Calculations on Er2TeS2 [Immm] with r²SCAN+rVV10 yield a mass density of 6.07 g/cm3 and a ΔE vs. competing phases of 6 meV/atom. With r²SCAN, we obtain for BeZn3S4 [I-42m] a mass density of 3.81 g/cm3, a ΔE vs. competing phases of 11 meV/atom and a cohesion energy of 3.52 eV per atom. With r²SCAN, we obtain for IrLa3Si6O18 [P3] a mass density of 4.59 g/cm3, a ΔE vs. competing phases of 126 meV/atom and a cohesion energy of 6.48 eV per atom. With r²SCAN, we obtain for dimolybdenum boride (Mo2B) [Cmcm] a mass density of 9.24 g/cm3, a ΔE vs. competing phases of 19 meV/atom, a cohesion energy of 6.13 eV per atom and a total density of states (TDOS) at E_F of 0.38 per eV per atom. As measured, Mo2B (CuAl2 type, I4/mcm) has a density of 9.31 g/cm³ (X-ray density). Calculations on spinel CdY2Se4 [Fd-3m] with r²SCAN+rVV10 yield a mass density of 5.05 g/cm3, a ΔE vs. competing phases of 3 meV/atom and a cohesion energy of 4.74 eV per atom. With r²SCAN+rVV10, we obtain for baddeleyite-type NbON [P21/c] a mass density of 6.39 g/cm3, a ΔE vs. competing phases of -77 meV/atom and a cohesion energy of 6.86 eV per atom. Calculations on AuMg3 [P-3c1] with r²SCAN yield a mass density of 5.63 g/cm3, a ΔE vs. competing phases of -37 meV/atom, a cohesion energy of 2.57 eV per atom and a total density of states (TDOS) at E_F of 0.28 per eV per atom. With r²SCAN, we obtain for Ni4Al [P4/mmm] a mass density of 7.99 g/cm3, a ΔE vs. competing phases of 8 meV/atom, a cohesion energy of 4.77 eV per atom and a total density of states (TDOS) at E_F of 0.70 per eV per atom. Calculations on TaNi3Ir4 [I4/mmm] with r²SCAN yield a mass density of 17.56 g/cm3, a ΔE vs. competing phases of 139 meV/atom, a cohesion energy of 6.54 eV per atom and a total density of states (TDOS) at E_F of 0.96 per eV per atom. Calculations on indium vanadate (InVO4) [Cmcm] with r²SCAN yield a mass density of 4.69 g/cm3, a ΔE vs. competing phases of -44 meV/atom and a cohesion energy of 5.35 eV per atom. Experimentally, InVO4 (phase not stated) has a density of 4.61 g/cm³ (crystalline phase). Calculations on Ta2Sb4O11 [P-1] with r²SCAN yield a mass density of 6.78 g/cm3, a ΔE vs. competing phases of 42 meV/atom and a cohesion energy of 5.45 eV per atom. With r²SCAN, we obtain for SmAsO4 [I41/a] a mass density of 6.50 g/cm3 and a ΔE vs. competing phases of -256 meV/atom. Calculations on dinickel boride (Ni2B) [I4/mcm] with r²SCAN yield a mass density of 8.32 g/cm3, a ΔE vs. competing phases of -20 meV/atom, a cohesion energy of 5.45 eV per atom and a total density of states (TDOS) at E_F of 0.57 per eV per atom. In experiments on Ni2B (I4/mcm), the density is 7.9 g/cm³ (CuAl2 type). With r²SCAN, we obtain for vanadium monoxide (VO) [Pmmn] a mass density of 5.72 g/cm3 and a cohesion energy of 5.98 eV per atom. Experimentally, VO (Fm-3m) has a cohesive energy of 1195 kJ/mol (heats of formation). Experimentally, VO (rock-salt, Fm-3m) has a density of 5.758 g/cm³ (287 K). With r²SCAN, we obtain for HfZr3O8 [P1] a mass density of 7.09 g/cm3, a ΔE vs. competing phases of 18 meV/atom and a cohesion energy of 7.59 eV per atom. Calculations on HfBr [R-3m] with r²SCAN+rVV10 yield a mass density of 8.90 g/cm3, a ΔE vs. competing phases of -118 meV/atom, a cohesion energy of 5.19 eV per atom and a total density of states (TDOS) at E_F of 0.12 per eV per atom. With r²SCAN, we obtain for Ir3K2O8 [C2/m] a mass density of 6.61 g/cm3, a ΔE vs. competing phases of 36 meV/atom and a cohesion energy of 4.65 eV per atom. Calculations on BaPt2Zn9 [I41/amd] with r²SCAN yield a mass density of 9.18 g/cm3, a ΔE vs. competing phases of -7 meV/atom, a cohesion energy of 2.63 eV per atom and a total density of states (TDOS) at E_F of 0.47 per eV per atom. With r²SCAN, we obtain for URh2O6 [P42/mnm] a mass density of 8.43 g/cm3, a ΔE vs. competing phases of -43 meV/atom and a cohesion energy of 5.70 eV per atom. With r²SCAN, we obtain for GdCuGa2 [Cmcm] a mass density of 8.37 g/cm3, a ΔE vs. competing phases of 46 meV/atom, a cohesion energy of 3.92 eV per atom and a total density of states (TDOS) at E_F of 0.27 per eV per atom. Calculations on TaAl8Cd15Ag8O32 [I-4] with r²SCAN yield a mass density of 6.19 g/cm3, a ΔE vs. competing phases of 163 meV/atom, a cohesion energy of 4.28 eV per atom and a total density of states (TDOS) at E_F of 0.06 per eV per atom. With r²SCAN, we obtain for Ti2ScN [Cmmm] a mass density of 4.25 g/cm3, a ΔE vs. competing phases of 77 meV/atom, a cohesion energy of 5.57 eV per atom and a total density of states (TDOS) at E_F of 0.88 per eV per atom. With r²SCAN+rVV10, we obtain for zinc-blende GeSi a mass density of 3.95 g/cm3, a ΔE vs. competing phases of 14 meV/atom and a cohesion energy of 4.43 eV per atom. With r²SCAN, we obtain for V20Si3C8P [P422] (non-spin-polarized) a mass density of 6.06 g/cm3, a cohesion energy of 6.01 eV per atom and a total density of states (TDOS) at E_F of 0.394 per eV per atom. With r²SCAN, we obtain for CaCuAs [P63/mmc] a mass density of 4.99 g/cm3, a ΔE vs. competing phases of -92 meV/atom and a cohesion energy of 3.90 eV per atom. With r²SCAN, we obtain for W9C4 [R32] a mass density of 17.06 g/cm3, a ΔE vs. competing phases of 119 meV/atom, a cohesion energy of 7.85 eV per atom and a total density of states (TDOS) at E_F of 0.39 per eV per atom. With r²SCAN+rVV10, we obtain for WLa2SrO7 [P21/c] a mass density of 7.11 g/cm3, a ΔE vs. competing phases of -25 meV/atom and a cohesion energy of 6.86 eV per atom. With r²SCAN, we obtain for ReNa2O3 [C2/m] a mass density of 6.82 g/cm3, a ΔE vs. competing phases of 150 meV/atom and a cohesion energy of 4.73 eV per atom. With r²SCAN, we obtain for InNi2Ge [Pbcm] a mass density of 8.36 g/cm3, a ΔE vs. competing phases of 48 meV/atom, a cohesion energy of 4.10 eV per atom and a total density of states (TDOS) at E_F of 0.42 per eV per atom. With r²SCAN, we obtain for Ni48SiB15 [Cm] (no spin) a mass density of 8.42 g/cm3, a cohesion energy of 5.25 eV per atom and a total density of states (TDOS) at E_F of 0.651 per eV per atom. Calculations on Ir2NiBa [R3m] with r²SCAN yield a mass density of 10.65 g/cm3, a ΔE vs. competing phases of 65 meV/atom, a cohesion energy of 5.44 eV per atom and a total density of states (TDOS) at E_F of 0.65 per eV per atom. Calculations on SnHgAg2Se4 [I-42m] with r²SCAN+rVV10 yield a mass density of 6.38 g/cm3, a ΔE vs. competing phases of 16 meV/atom and a cohesion energy of 2.93 eV per atom. When SnHgAg2Se4 (orthorhombic, Pmn21) is measured, the density is 6.523 g/cm³ (calculated from X-ray cell).